| formula | space group | case | method | remark | top optical phonon [cm⁻¹] |
|---|---|---|---|---|---|
| cooperite (platinum(II) sulfide) | - | - | DFT-r2SCAN | without LO-TO splitting | 473 |
| InTe (indium monotelluride) | P-6m2 | +0.75% biaxial strain in the (0001) plane | PET-OMat-S+D3(BJ) (machine-learned potential) | without LO-TO splitting | 199 |